Compound	Symmetry	Method	Remark	net magnetization [Bohr magnetons per atom]
CoRuB₂	#63	DFT (r2SCAN)	-	0.00
NaMoO₃	#2	DFT (r2SCAN)	the magnetic order is undecided	0.20